DFT results

With HSE06 with spin-orbit coupling where it matters, averaged at 300 K, over all directions, we obtain for tetragonal In2GeS (I-42d) a HSE06 mean hole effective mass m_h* of 1.18 mₑ.
Calculations on Cd5Se4S (P3m1) with HSE06 with spin-orbit coupling where it matters, averaged at 300 K, over all directions yield a HSE06 mean hole effective mass m_h* of 0.80 mₑ.